According to DFT-PBEsol, Ag₃Cu₃Sn₂ in Pmm2, No. 25 (+2% equibiaxial strain in (001)) has an average volume per atom of 16.4 Å^3/atom.

According to DFT-PBE, CdZn₂S₃ in P3m1, No. 156 (+1.6% equibiaxial strain in (0001), other strain components zero) has an electron band mass of 0.15 m₀.

At the rev-vdW-DF2 level, TiSiTe2 in Pmm2 (at 4.5 GPa) shows an average volume per atom of 22.7 Å^3/atom.

According to DFT-PBE, Li₂SrHfGe₂ in P-62m, No. 189 (ε_[11-20] = -3.6%, uniaxial) has a lattice parameter a of 6.894 angstrom, a c of 8.970 angstrom, a calculated density of 5.862 g cm⁻³, an avg. NN distance rNN of 2.740 angstrom, a d_min(Li–first shell) of 2.622 angstrom and a longest center-to-vertex distance in the Li coordination polyhedron of 2.860 angstrom.

At the DFT-PBEsol level, a sheet of NbWS2Se2 (remark: doubtful) shows a workfunction of 5.77 eV.

According to DFT-PBEsol, Bi₂InGaO₆ in P-6m2, No. 187 (at the lattice parameters of Lu₂InGaO₆) has a calculated band gap of 1.10 eV.

According to DFT-r2SCAN, TlCdVF₇ in Cmcm, No. 63 has a net spin moment of 0.10 μB per atom.

At the DFT-PBEsol level, Mn₃Co₃GaPb in P4mm, No. 99 shows a density of electronic states g(E) within roughly 0.2 eV on either side of the Fermi level of 1.178 states/eV per atom and a highest spin moment of any atom of 2.896 μ_B.

At the rVV10 level, Co₂NiIn in I4/mmm, No. 139 shows an average volume per atom of 13.4 Å^3/atom.

According to DFT-PBE, Sr₂NbTiO₆ in P4/mmm, No. 123 has a density of electronic states g(E) within roughly 0.2 eV on either side of the Fermi level of 0.201 states/eV per atom.

According to DFT-PBEsol, Li4NbO4 in I4/m (+3% biaxial strain in the (001) plane) has an out-of-plane strain ε⊥ for the (001) orientation of -2.201 %.

In the lab, LiI (Fm-3m) shows a band gap of 6.1 eV (rock salt, mostly low-temperature values). According to DFT-r2SCAN, rock-salt LiI has a calculated band gap of 5.07 eV.

At the HSE06@PBE level, CdZn₃S₂Te₂ in Cmm2, No. 35 (+2% equibiaxial strain in (010), other strain components zero) shows a calculated minimum direct band gap of 1.457 eV.

At the MS2 level, MnNiGaSn in F-43m shows a density of electronic states g(E) within roughly 0.2 eV on either side of the Fermi level of 0.369 states/eV per atom, a Fermi-surface average of vF of 5.445 10⁵ m/s, a spin polarisation near the Fermi level of 42.97 % and a highest spin moment of any atom of 3.815 μ_B.

At the MACE-MPA-0 (machine-learned potential) level, MoSi3C4 in P3m1 (remark: without LO-TO splitting) shows a highest-frequency Γ mode without LO–TO splitting of 799 cm^-1.

At the DFT-PBEsol level, Nb₂CN in P-3m1, No. 164 (-1% equibiaxial strain in (0001)) shows a density of electronic states g(E) within roughly 0.2 eV on either side of the Fermi level of 0.391 states/eV per atom, an elastic strain energy of 4.623 meV/atom and an average in-plane normal stress (+ tensile, − compressive) of -6.935 GPa.

According to Stillinger-Weber (force field), CdHg₂STe₂ in P3m1, No. 156 has a shear modulus (VRH average) of 18.50 GPa, a Hill-averaged Young's modulus of 49.25 GPa, an elastic modulus C11 of 75.98 GPa, an elastic modulus C12 of 37.30 GPa, an elastic modulus C13 of 33.09 GPa and an elastic modulus C33 of 78.42 GPa.

At the PET-OMat-S (machine-learned potential) level, Sn₃Si₅ in R3m, No. 160 shows a bulk modulus B0 of 59 GPa.

At the PET-OMat-S (machine-learned potential) level, Co₂PtNiGe₈ in C2/m, No. 12 shows a formation energy of -0.19 eV/atom.

According to DFT-r2SCAN, Zn₃S₂Te in I-4m2, No. 119 (-4.5% equibiaxial strain in (001)) has a wavenumber of the lowest-lying optical phonon at the Brillouin zone centre (negative if imaginary) of 58.48 cm^-1.

At the PET-OMat-S (machine-learned potential) level, Hf₄NbN₅ in I4/mmm, No. 139 shows a bulk modulus B0 of 261 GPa.

According to PET-OMat-S (machine-learned potential), TiNb2CN2 in I4mm (+4.5% shear strain between [001] and [100]) has an elastic strain energy of 7.644 meV/atom and a shear stress of 5.053 GPa.

At the DFT-PBEsol level, Fe2SSe in P4mm (remark: doubtful) shows a density of electronic states g(E) within roughly 0.2 eV on either side of the Fermi level of 0.646 states/eV per atom and a Fermi-surface average of vF of 2.661 10⁵ m/s.

At the MACE-MPA-0 (machine-learned potential) level, VWO₅ in Pmn2₁, No. 31 (-2.4% equibiaxial strain in (001)) shows an elastic strain energy of 15.35 meV/atom and an average in-plane normal stress (+ tensile, − compressive) of -8.059 GPa.